At the DFT-r2SCAN level, La3Rh3Te4 (I-43d) shows an electric field gradient Vzz at La of 6.25 ×10²¹ V/m², an electric field gradient asymmetry η at the lanthanum nucleus of 0.00, an abs(CQ) for La of 31.1 MHz, a highest NQR transition frequency for La of 6.67 MHz, an electric field gradient Vzz at Rh of -1.16 ×10²¹ V/m² and an electric field gradient asymmetry η at the rhodium nucleus of 0.00.

According to r2SCAN+U, Ba3MgU2O9 (P-3m1) has an electric field gradient Vzz at Mg of 0.016 ×10²¹ V/m², an electric field gradient asymmetry η at the magnesium nucleus of 0.00, an abs(CQ) for Mg of 0.078 MHz and a highest NQR transition frequency for Mg of 0.024 MHz.

At the r2SCAN+U level, CrNbO4 (Pbcn) shows an electric field gradient Vzz at Cr of 1.74 ×10²¹ V/m², an electric field gradient asymmetry η at the chromium nucleus of 0.92, an abs(CQ) for Cr of 6.30 MHz, a highest NQR transition frequency for Cr of 3.57 MHz, an electric field gradient Vzz at Nb of 11.6 ×10²¹ V/m² and an electric field gradient asymmetry η at the niobium nucleus of 0.31.

According to DFT-r2SCAN, MgCo8 (I4/mmm) has an electric field gradient Vzz at Mg of -0.14 ×10²¹ V/m², an electric field gradient asymmetry η at the magnesium nucleus of 0.00, an abs(CQ) for Mg of 0.680 MHz and a highest NQR transition frequency for Mg of 0.204 MHz.

At the DFT-r2SCAN level, InGe2NbO8 (I-4m2) shows an electric field gradient Vzz at In of 13.4 ×10²¹ V/m², an electric field gradient asymmetry η at the indium nucleus of 0.00, an abs(CQ) for In of 250 MHz, a highest NQR transition frequency for In of 41.7 MHz, an electric field gradient Vzz at Nb of 5.03 ×10²¹ V/m² and an electric field gradient asymmetry η at the niobium nucleus of 0.00.

According to DFT-r2SCAN, NbPt6Sn (P4/mmm) has an electric field gradient Vzz at Nb of -0.09 ×10²¹ V/m², an electric field gradient asymmetry η at the niobium nucleus of 0.00, an abs(CQ) for Nb of 0.677 MHz, a highest NQR transition frequency for Nb of 0.113 MHz, an electric field gradient Vzz at Sn of 1.71 ×10²¹ V/m² and an electric field gradient asymmetry η at the tin nucleus of 0.00.

According to DFT-r2SCAN, Ca3Pd2In3 (P-62m) has an electric field gradient Vzz at Ca of 1.72 ×10²¹ V/m², an electric field gradient asymmetry η at the calcium nucleus of 0.54, an abs(CQ) for Ca of 1.70 MHz, a highest NQR transition frequency for Ca of 0.353 MHz, an electric field gradient Vzz at Pd of 11.7 ×10²¹ V/m² and an electric field gradient asymmetry η at the palladium nucleus of 0.00.

At the DFT-r2SCAN level, Mg2Pd4GaSn (R-3m) shows an electric field gradient Vzz at Mg of 0.20 ×10²¹ V/m², an electric field gradient asymmetry η at the magnesium nucleus of 0.00, an abs(CQ) for Mg of 0.972 MHz, a highest NQR transition frequency for Mg of 0.292 MHz, an electric field gradient Vzz at Ga of -0.71 ×10²¹ V/m² and an electric field gradient asymmetry η at the gallium nucleus of 0.00.